{"compound": "rhombohedral Hf3TiS8 (hafnium titanium sulfide)", "space_group": "R-3m, #166", "method": "TASK", "electron effective mass m* [m_e]": 0.66}
{"compound": "orthorhombic PbSnSe2 (lead tin selenide)", "space_group": "Amm2, #38", "method": "LDA", "remark": "doubtful: the gap is so narrow that the bands may be inverted", "electron effective mass m* [m_e]": 0.17}
{"compound": "rhombohedral CB4Cl6O", "space_group": "R3m, #160", "method": "rVV10", "remark": "doubtful: the result may have an error that comes from the set-up or the analysis", "electron effective mass m* [m_e]": 2.14}
{"compound": "monoclinic yttrium oxyorthogermanate (Y2GeO5)", "space_group": "C2/c, #15", "method": "r2SCAN", "electron effective mass m* [m_e]": 0.47}
{"compound": "monoclinic Hf2ZrTiO8 (hafnium zirconium titanium oxide)", "space_group": "C2/m, #12", "system": "+1.5% biaxial strain in (001), no Poisson relaxation", "method": "PBEsol", "remark": "doubtful", "electron effective mass m* [m_e]": 1.12}
{"compound": "C4Br4S3", "space_group": "P-1", "method": "HSE06+D3(BJ)", "electron effective mass m* [m_e]": 1.50}
{"compound": "triclinic C12H10I2ZnN2O4", "space_group": "P-1, #2", "method": "vdW-DF-C09", "electron effective mass m* [m_e]": 2.67}
{"compound": "rhombohedral PbSrPBr", "space_group": "R3m, #160", "system": "uniaxially strained by +1.5% along [1-100], zero transverse strain", "method": "vdW-DF-cx", "electron effective mass m* [m_e]": 0.29}
{"compound": "tetragonal Pb2KCuS2F2", "space_group": "P-4m2, #115", "method": "PBEsol", "remark": "doubtful", "electron effective mass m* [m_e]": 0.54}
{"compound": "tetragonal lutetium orthoniobate (LuNbO4)", "space_group": "I4_1/amd, #141", "method": "r2SCAN", "electron effective mass m* [m_e]": 1.03}
{"compound": "trigonal CsLaCdCl6 (cesium lanthanum cadmium chloride)", "space_group": "P312, #149", "method": "HSE06", "electron effective mass m* [m_e]": 0.71}
{"compound": "monoclinic C8H18P2O4", "space_group": "C2/m, #12", "method": "HISS", "electron effective mass m* [m_e]": 2.00}